Calculated properties

According to optB88-vdW, GaBAl$_{6}$N$_{8}$ (Pm, no. 6) (remark: doubtful: it includes the strain energy of another functional's geometry) has a ΔE$_{mix}$ vs. Pm GaAl$_{3}$N$_{4}$ and Pm BAl$_{3}$N$_{4}$ of 20.68 meV atom⁻¹.